bare Cu(111), reaction [C2H5O]* + HfCl4 → Cl* + [C2H5O]HfCl3 at a full inhibitor layer of ethanol (bound by EtOH → C2H5O* + ½ H2; 4.7 per nm²), 1.48 nm² cell, gas at 10 Pa / transition-state theory on optB88-vdW//r²SCAN+rVV10 (remark: not checked against measurements; a lower path may exist; from a constrained structure, not a true saddle; the top may be a constrained point on the way into the layer; with estimated vibrations) / log10 of the rate constant from the adsorbed state in s⁻¹ at 250 °C: 10.1
gas-phase dissociative ionization e⁻ + TiCl3(NHtBu) → TiCl3 + NHtBu⁺ (rearranged) + 2 e⁻ / ωB97M-V//ωB97X-D3(BJ) (remark: not checked against measurements) / thermodynamic threshold (T = 0 K): 8.07 eV
the gas-phase protolysis SiH2Cl2 + H2O2 → SiH2ClOOH + HCl / r²SCAN-D4//ωB97X-D3(BJ) / 298 K reaction enthalpy: -1.9 kJ mol⁻¹
bare W(110), reaction Mo(NMe2)4 → Mo(NMe2)3* + NMe2* (Mo(NMe2)4 = tetrakis(dimethylamido)molybdenum) at a full inhibitor layer of acetic acid (bound by AcOH → C2H3O2* + ½ H2; 7.4 per nm²), 1.48 nm² cell, gas at 10 Pa / transition-state theory on optB88-vdW//r²SCAN+rVV10 (remark: not checked against measurements; from a constrained structure, not a true saddle; the final products' energy is unknown; the inhibitors move aside, over an unknown barrier; with estimated vibrations) / log10 of the site-normalised net rate (s⁻¹) at 150 °C, parallel reactions not considered: -95.7 / log10 of the site-normalised net rate (s⁻¹) at 250 °C, parallel reactions not considered: -78.6 / log10 of the site-normalised net rate (s⁻¹) at 350 °C, parallel reactions not considered: -66.9